At the DFT-HSE06 level, GeSeS in No. 14 shows a calculated Eg of 2.9 eV.

According to DFT-r2SCAN, RhPt₂Ge in No. 69 has an intraband plasma energy at the r2SCAN level of 3.15 eV, a r2SCAN square-wire resistivity ρ (w = 8 nm, T = 300 K) of 60.6 μΩ·cm, a Ziman resistivity ρe-ph at T = 77 K (r²SCAN) of 11.13 μΩ·cm, a Drude relaxation time at 300 K (r2SCAN) of 8.3 fs, a phonon-limited temperature coefficient of resistivity α (r2SCAN, 300 K) of 0.351 % per K and a ρ_max/ρ_min over crystal directions in r2SCAN of 1.49.

According to r2SCAN, from the optical spectrum, Nd₅Se₇ in No. 12 has a plasma frequency ωp of the free electrons of 1.97 eV.

According to r2SCAN+rVV10, Ag₂Cl₃ in No. 167 has an a-axis plasma frequency of 1.79 eV, a b-axis plasma frequency of 1.79 eV, an intraband plasma frequency for c-axis polarisation of 1.91 eV and an ωp (maximum over directions) of 1.91 eV.